DFT results

Calculations on N2O adsorbed on Ru(0001) precovered with 9.8 CO per nm² (1.02 nm² cell) with r2SCAN+rVV10//rev-vdW-DF2 (remark: the same calculation in rev-vdW-DF2 missed its lab check on clean surfaces; an adsorbed state may be short-lived) yield an E<sub>ads</sub> − E<sub>ads</sub>(clean surface), positive if weaker of 0.54 eV.
Calculations on C2H5 adsorbed on Rh(111) precovered with 1.9 (Cp) per nm² (1.57 nm² cell) with optB88-vdW//rev-vdW-DF2 (remark: the same calculation in rev-vdW-DF2 missed its lab check on clean surfaces; the clean surface's cell may differ in width) yield an E<sub>ads</sub> − E<sub>ads</sub>(clean surface), positive if weaker of -0.01 eV.